First-principles data

Crystal, Case, Functional, Remark, Result
4H-SiC (P63mc) with O on 6.25% of the Si sites (3.0×10²¹ cm⁻³), "periodic array of neutral dopants, site beside 4 C (quasi-cubic), at the undoped r2SCAN lattice, site symmetry m, no spin-orbit coupling", HSE06 on r²SCAN geometries, "not checked against measurements; the structure may be peculiar to so small a cell; another form is close in energy, and other methods may prefer it", "rms electron–impurity matrix element times supercell volume at momentum transfer 1.18 Å⁻¹, 0.00 eV from the band edge 35 eV Å³"
W-site-doped 2H-WS2 (P63/mmc) with an atomic ratio Mo/(W + Mo) of 4.17% (7.7×10²⁰ cm⁻³), "non-SOC calculation, bulk layered phase, ordered array of charge-neutral dopants, undoped lattice constants from r2SCAN+rVV10", LAK on r²SCAN+rVV10 geometries, not checked against measurements, "rms electron–impurity matrix element times supercell volume at momentum transfer 0.66 Å⁻¹, 0.00 eV from the band edge 12 eV Å³"
InSb (F-43m) at a substitutional P doping level of 4.5×10²⁰ cm⁻³ (Sb-site dopant fraction x = 3.12%), "periodically repeated neutral impurity, at the pure host's r2SCAN+rVV10 lattice constants, SOC not included", TASK on r²SCAN geometries, not checked against measurements, "rms electron–impurity matrix element times supercell volume at momentum transfer 0.83 Å⁻¹, 0.74 eV from the band edge 140 eV Å³"
SnO2 (P42/mnm) with Se on 1.04% of the O sites (5.7×10²⁰ cm⁻³), "periodic array of neutral dopants, at the undoped r2SCAN lattice, site symmetry m, no spin-orbit coupling", LAK on r²SCAN geometries, "not checked against measurements; another form is close in energy, and other methods may prefer it", "rms electron–impurity matrix element times supercell volume at momentum transfer 0.57 Å⁻¹, 1.07 eV from the band edge 34 eV Å³"
"SnO2:Br (P42/mnm, 1.04% of O sites, [Br] = 5.7×10²⁰ cm⁻³)", "host at its undoped r2SCAN lattice constants, regularly spaced neutral dopants with local mm2 symmetry, without spin-orbit effects", r2SCAN, "not checked against measurements; another form is close in energy, and other methods may prefer it", "rms electron–impurity matrix element times supercell volume at momentum transfer 0.57 Å⁻¹, 1.07 eV from the band edge 80 eV Å³"
"Ga-doped AlN (P63mc, 2.78% of Al sites substituted, 1.3×10²¹ cm⁻³)", "periodic dopants in the neutral charge state, lattice vectors of the r2SCAN-relaxed undoped host, spin-orbit effects omitted", HSE06 on r²SCAN geometries, not checked against measurements, "rms electron–impurity matrix element times supercell volume at momentum transfer 0.63 Å⁻¹, 0.80 eV from the band edge 22 eV Å³"
"Zr-doped GaN (P63mc, 6.25% of Ga sites substituted, 2.7×10²¹ cm⁻³)", "periodic dopants in the neutral charge state, lattice vectors of the r2SCAN-relaxed undoped host, spin-orbit effects omitted", LAK on r²SCAN geometries, "not checked against measurements; dopant states pin the Fermi level, so the carrier count is an estimate", "rms electron–impurity matrix element times supercell volume at momentum transfer 0.61 Å⁻¹, 1.21 eV from the band edge 25 eV Å³"
GaSb (F-43m) with a substitutional germanium concentration of 1.1×10²¹ cm⁻³ (6.25% of the gallium sublattice), "periodically repeated neutral impurity, at the pure host's r2SCAN+rVV10 lattice constants, SOC not included", LAK on r²SCAN geometries, not checked against measurements, "rms electron–impurity matrix element times supercell volume at momentum transfer 1.03 Å⁻¹, 0.17 eV from the band edge 97 eV Å³"
Se-site-doped 2H-WSe2 (P63/mmc) with an atomic ratio Cl/(Se + Cl) of 2.08% (6.7×10²⁰ cm⁻³), "non-SOC calculation, bulk layered phase, ordered array of charge-neutral dopants, undoped lattice constants from r2SCAN+rVV10", r²SCAN on r²SCAN+rVV10 geometries, not checked against measurements, "rms electron–impurity matrix element times supercell volume at momentum transfer 0.64 Å⁻¹, 0.01 eV from the band edge 38 eV Å³"
"Y-doped GaN (P63mc, 2.78% of Ga sites substituted, 1.2×10²¹ cm⁻³)", "periodic dopants in the neutral charge state, lattice vectors of the r2SCAN-relaxed undoped host, spin-orbit effects omitted", LAK on r²SCAN geometries, not checked against measurements, "rms electron–impurity matrix element times supercell volume at momentum transfer 0.61 Å⁻¹, 1.21 eV from the band edge 28 eV Å³"
Zn2SnO4 (P4122) with W on 12.5% of the Sn sites (1.5×10²¹ cm⁻³), "periodic array of neutral dopants, at the undoped r2SCAN lattice, no spin-orbit coupling", TASK on r²SCAN geometries, not checked against measurements, "rms electron–impurity matrix element times supercell volume at momentum transfer 0.81 Å⁻¹, 1.69 eV from the band edge 55 eV Å³"
β-phase Ga2O3 (C2/m) doped on Ga sites to La/(La + Ga) = 1.67 at.% (6.3×10²⁰ La atoms/cm³), "charge-neutral periodic doping, site bonded to 6 oxygen atoms, cell fixed to the undoped r2SCAN lattice, no spin-orbit interaction", r2SCAN, not checked against measurements, "rms electron–impurity matrix element times supercell volume at momentum transfer 0.56 Å⁻¹, 0.92 eV from the band edge 31 eV Å³"
crystalline silicon (Fd-3m) with 7.7×10²⁰ cm⁻³ of oxygen impurities occupying 1.56% of the lattice sites, "host at its undoped r2SCAN lattice constants, regularly spaced neutral dopants with local mm2 symmetry, without spin-orbit effects", HSE06 on r²SCAN geometries, not checked against measurements, "rms electron–impurity matrix element times supercell volume at momentum transfer 0.58 Å⁻¹, 0.04 eV from the band edge 28 eV Å³"
"Sb_Sn-doped Zn2SnO4 (P4122) at 6.25% Sn-site occupancy, 7.7×10²⁰ cm⁻³", "periodic dopants in the neutral charge state, lattice vectors of the r2SCAN-relaxed undoped host, spin-orbit effects omitted", r2SCAN, not checked against measurements, "rms electron–impurity matrix element times supercell volume at momentum transfer 0.63 Å⁻¹, 1.11 eV from the band edge 82 eV Å³"